First-principles data

crystal, symmetry, case, functional, remark, maximum zone-center phonon frequency (no LO-TO splitting) [cm⁻¹]
Al2Pt2LaSc, "P-3m1, no. 164", pressurized to 4 GPa, DFT-HSE06, without LO-TO splitting, 341
CSe, Pnma, at 1 GPa, HSE06+D3, without LO-TO splitting, 1101